Task: estimate the r2SCAN result for Na substituting for Zn in wurtzite zinc(II) oxide (P6$_3$mc) (trigonal C_3v center, charge q = -1).
Answer: average distance between the defect Na atom and 4 neighboring O atoms 2.178 Å and net integrated spin magnetization 0 Bohr magnetons